Crystal & Symmetry & Method & Result \\
\hline
tetragonal Pd9Pt2Au & P4/mmm, no. 123 & r²SCAN & NN Pd–Pd separation 2.76 Å; nearest-neighbour Pd–Pt distance 2.76 Å; nearest-neighbour Pd–Au distance 2.78 Å \\
tetragonal Zr5Si2As & I4/mcm, no. 140 & r²SCAN & NN Si–Si separation 2.53 Å; nearest-neighbour Zr–Si distance 2.74 Å; nearest-neighbour Zr–As distance 2.91 Å \\